Computed values

[HSE06 on r2SCAN geometries] amorphous InGaZnO4 of low density (5.53 g/cm³), O atom (bonded to 2 Ga and 1 Zn at 1.83 to 2.06 Å), defect-free, quenched sample 8 (remark: such values missed their lab check; a learned potential made the glass): quadrupole coupling C_Q of ¹⁷O = 5.06 MHz